First-principles data

| compound | system | method | remark | stable charge with the Fermi level at the VBM of amorphous InGaZnO4 [e] | stable charge with the Fermi level at the CBM of amorphous InGaZnO4 [e] |
|---|---|---|---|---|---|
| O vacancy decorated with NH near the interface of amorphous SiO2 on amorphous InGaZnO4 | 0.7 Å into the a-InGaZnO4 from interface 2 | HISS | one site in one model; shallow levels aren't counted | 2 | 0.00 |